Simulation summary

Compound, Symmetry, Method, Result
Gd2ZnMnO6, P21/c, DFT (PBE), formation energy from the elements -2.55 eV per atom
Cs4NaGdTe4, I-4, DFT (PBE), maximum local magnetic moment 6.96 μB; Js 0.15 T; energy of the lowest non-ferromagnetic order relative to the ferromagnetic state 0.0 meV per magnetic atom